Computed values

crystal, symmetry, theory, r²SCAN bandgap excluding SOC [eV], measured
tetragonal KLi4TlBi2, "P4/mmm, no. 123", r2SCAN, 0.27, -
CsK4ReO6, C2/m, r2SCAN, 2.71, -
orthorhombic Nb2SbO7F, "Cmmm, no. 65", r2SCAN, 2.16, -
KPb2SbCl8, P2/m, r2SCAN, 2.69, -
Pb3TiO6, Cmc21, r2SCAN, 1.37, -
orthorhombic S, "C222_1, no. 20", r2SCAN, 1.85, "S (orthorhombic, Fddd): band gap 2.6 eV"
hexagonal LiBa2AgP2, "P-6m2, no. 187", r2SCAN, 0.80, -
KCdSb, P4/nmm, r2SCAN, 0.08, -